{"compound": "an O vacancy near the interface of SiO2 on Si0.75Ge0.25(001) strained to Si", "system": "0.2 Å into the Si0.75Ge0.25 from interface 2, at a site bonded to 2 Si", "method": "HSE06", "remark": "one site in one model; a charge may be bound only by the small cell; this method missed its lab check", "Fermi contact coupling of 29Si at the atom carrying the most spin, charge state +1 [MHz]": -47.5}